r2SCAN+SOC run on Zr3W3Al2C4 (space group P-3m1, No. 164) finished: density of states within about 0.4 eV of the Fermi energy = 0.353 states/eV per atom
MS1 run on Zr4RuRh (space group P4/mmm, No. 123), neutral rhodium-site vacancy (V_Rh), 24 atoms per supercell finished: density of states within about 0.4 eV of the Fermi energy = 0.829 states/eV per atom
TASK run on Rb2PdBr4Cl2 (space group I4/mmm), (101) surface, 17.6 Å film finished: EA = 5.26 eV
DFT (PBEsol) run on Hf4Ru5Zn (space group P4/mmm) finished: density of states within about 0.4 eV of the Fermi energy = 0.470 states/eV per atom
hybrid DFT (HSE06) run on Mg2Mo3O8 (space group P6_3mc, No. 186), substitutional bismuth on the molybdenum site (Bi_Mo), substitution level 1/6 (remark: doubtful: it includes the strain energy of another functional's geometry) finished: energy of substitution = 5.78 eV
hybrid DFT (HSE06) run on CdZn2S3 (space group R3m), (11-20) surface, 3.9 Å film finished: EA = 3.12 eV
DFT (PBEsol) run on RbIn4I5 (space group I4/m, No. 87) finished: heat of formation = -0.76 eV/atom
DFT (r2SCAN) run on In2Ga2N3As (space group P3m1, No. 156) finished: unit-cell parameter a = 3.561 Å, cell parameter along the c axis = 11.71 Å, ρ = 6.276 g/cm³, average nearest-neighbor distance ⟨dNN⟩ = 2.065 Å, shortest interatomic contact = 1.928 Å
DFT-LDA run on ZrSn2S3Se3 (space group P3m1), As substituting for S (site 3 of 3), 1 in 12 (remark: doubtful: it includes the strain energy of another functional's geometry) finished: energy of substitution = 1.76 eV
DFT (r2SCAN) run on MgSnP2O8 (space group C2/m, No. 12), substitutional silicon on the phosphorus site (Si_P), substitution level 1/6 finished: total spin moment ms of the cell = 1 Bohr magnetons, maximum site-projected spin moment = 0.609 Bohr magnetons
DFT-LDA run on wolframite InNbO4, substitutional palladium on the indium site (Pd_In), substitution level 1/4 (remark: doubtful) finished: calculated width of the largest electronic gap close to EF = 1.004 eV
AM05 run on Ti2Ge (space group I4/mcm, No. 140) finished: calculated energy band gap = 0.00 eV
DFT (PBEsol) run on (11-20)-oriented Co3Pt2NiSi3 surface (space group P3m1, No. 156), 7.6 Å thick film finished: E_vac − EF = 4.92 eV
MS-PBEl run on (10-10)-oriented CsMgBr3 surface (space group P6_3/mmc, No. 194), 6.5 Å thick film finished: EA = 0.98 eV
DFT (r2SCAN) run on Sr3PtSn3 (space group P-1, No. 2), neutral strontium-site vacancy (V_Sr) (15-fold site), 28-atom supercell, elemental reference states finished: E_f = 2.93 eV
DFT-LDA run on SrAgP (space group P6_3/mmc, No. 194), substitutional antimony on the phosphorus site (Sb_P), substitution level 1/8 finished: calculated gap between the highest occupied and lowest unoccupied levels = 0.065 eV
hybrid DFT (HSE06) run on Ti3Nb3Ge2Si (space group P31m, No. 157), neutral titanium-site vacancy (V_Ti), 27 atoms per supercell finished: density of states within about 0.4 eV of the Fermi energy = 0.284 states/eV per atom
DFT (r2SCAN) run on Lu4S5O3 (space group Cm) (remark: doubtful) finished: effective mass of electrons = 1.35 m_e
PET-OMat-S (machine-learned potential) run on RuNi3SiGe (space group Pm, No. 6) finished: Voigt–Reuss–Hill shear modulus = 55.72 GPa, Young's modulus E in the Hill approximation = 152.4 GPa, maximum zone-centre phonon frequency ω_max of the modelled cell = 394.0 cm-1, excess enthalpy over a mechanical mixture of Pmc21 RuNi3Ge2 and Pmc21 RuNi3Si2 = 5.925 meV/atom, VRH Poisson's ratio = 0.367, vL (polycrystal) = 5.565 km/s
DFT (r2SCAN) run on ordered Hf1.5Zr0.5MoSi2 (space group Amm2, No. 38) finished: bulk modulus B = 180 GPa
hybrid DFT (HSE06) run on Pd3Bi2S2 (space group I2_13, No. 199), substitutional tungsten on the bismuth site (W_Bi), substitution level 1/8 finished: density of states within about 0.4 eV of the Fermi energy = 0.357 states/eV per atom
r2SCAN+rVV10 run on (110)-oriented Sc2MoMn surface (space group P4mm, No. 99), 4.3 Å thick film finished: surface energy σ = 1.83 J/m²
DFT (r2SCAN) run on La3Ir8In (space group R3m, No. 160), substitutional gallium on the indium site (Ga_In), substitution level 1/4 finished: energy of substitution = -0.02 eV
DFT (r2SCAN) run on (11-20)-oriented Ir3Si2 surface (space group P-3m1, No. 164), 4.0 Å thick film finished: calculated energy band gap = 0.00 eV
DFT-LDA run on Hf2IrAl8 (space group P4/mmm, No. 123), neutral carbon in an interstitial position (C_i), 33 atoms per supercell finished: density of states within about 0.4 eV of the Fermi energy = 0.374 states/eV per atom
hybrid DFT (HSE06) run on (10-10)-oriented MgZr6Bi2 surface (space group P-62m, No. 189), 20.2 Å thick film finished: calculated energy band gap = 0.00 eV
DFT (PBEsol) run on (001)-oriented Au3Cu surface (space group Pmmn, No. 59), 9.8 Å thick film (remark: doubtful) finished: density of states within about 0.2 eV of the Fermi energy = 0.330 states/eV per atom
MS-PBEl run on Cu3Au-type PtNi3, substitutional bismuth on the nickel site (Bi_Ni), substitution level 1/24 (remark: doubtful) finished: total spin moment ms of the cell = 20.71 Bohr magnetons
optB88-vdW run on Zr2TiPdTe8 (space group Pm, No. 6), sheet, 2 ML finished: density of states within about 0.2 eV of the Fermi energy = 0.331 states/eV per atom
DFT (PBEsol) run on Si5C (space group P2/m, No. 10), neutral silicon interstitial (Si_i), 24-atom supercell, Si-rich conditions finished: E_f = 1.42 eV
hybrid DFT (HSE06) run on ordered Hf0.25Zr0.5Ti0.25O2 (space group C222, No. 21) finished: calculated energy band gap = 4.66 eV
hybrid DFT (HSE06) run on PbZrO3 (space group P21/c), (110) surface, 8.7 Å film finished: calculated direct gap Eg,dir = 3.134 eV